Formula	System	Method	Remark	Result
β-Si3N4(0001) with surface densities of 6.0 nm⁻² for NH2 and 6.0 nm⁻² for NH	band of the C-O stretch of CO bonded to Ru (the higher in wavenumber of 2 such; one mode per cell) at the reacting site after the step Ru(dmbd)(CO)3 → Ru(dmbd)(CO)2* + CO (dmbd = 2,3-dimethylbutadiene), slab model with a cell area of 1.5 nm²	r²SCAN+rVV10	the product may have lower forms	mean bond distance of the stretching bonds 1.160 Å; Cartesian interatomic force constant along the bond 93.3 eV/Å²
an intermediate of the gas-phase oxidative addition Cu(hfac) + SiH2Cl2 → Cu(SiH2Cl)(hfac)Cl	singlet, with both the old and the new bonds; hfac: hexafluoroacetylacetonate	ωB97M-V//ωB97X-D3(BJ)	not checked against measurements	enthalpy relative to the separated reactants at 298 K -67.6 kJ mol⁻¹
an extra Ge atom in amorphous Si4O5N2	charge 0, mean over cells' lowest sites	DD-PBE0 on r²SCAN geometries	not checked against measurements; a learned potential made the glass	dissolution energy with respect to a free Ge atom -2.38 eV
Si(111), with one OH on each top Si atom	etch step (*Si)3Si(OH) + HBr(g) → (*Si)3SiBr + H2O(g) (HBr replacing OH), 1.15 nm² cell	r²SCAN+rVV10	the saddle covers only a later part of the step	ZPE correction to Ea (adsorbed state → TS) 0.05 eV